DFT results

- IrGe (No. 129): r2SCAN basal-plane ρλ 6.440 10⁻¹⁶ Ω m², ρλ along the c-axis 19.67 10⁻¹⁶ Ω m²